Computed values

| crystal | space group | functional | result |
|---|---|---|---|
| La4Ir3 | I-43d | DFT-r2SCAN | colour CIELAB (L*) 76; colour CIELAB (a*) 1; colour CIELAB (b*) -7; colour CIELAB (C*) 7 |
| RbK3Zn4Br12 | R32 | r2SCAN+rVV10 | electrons per atom (filled shells, Br 4p) 5.7; band centre from the valence band top (filled shells, Br 4p) -0.91 eV |
| K2ThGe2O6 | C2/m | DFT-r2SCAN | distance to the next valence band 1.10 eV |
| CaIn2F6 | C2/c | DFT-r2SCAN | field gradient Vzz (Ca) 1.96 ×10²¹ V/m²; field gradient's asymmetry (Ca) 0.03; quadrupole coupling size (Ca) 1.93 MHz; highest NQR line (Ca) 0.413 MHz; field gradient Vzz (In) -19.4 ×10²¹ V/m²; field gradient's asymmetry (In) 0.36 |
| Cu6Au2Al | C2/m | DFT-r2SCAN | energy of formation -0.1 eV per atom |
| Ti5Sn2As2 | Cmce | DFT-r2SCAN | computed band gap with spin-orbit coupling 0.00 eV |
| DyAuGe | P63mc | DFT-r2SCAN | resistivity times mean free path along worst axis 283 ×10⁻¹⁶ Ω m² |
| BiScF6 | R-3 | DFT-r2SCAN | energy above hull 60 meV/atom; cohesive energy 4.82 eV/atom; density 4.33 g/cm³; formation energy with spin-orbit coupling -3.296 eV/atom |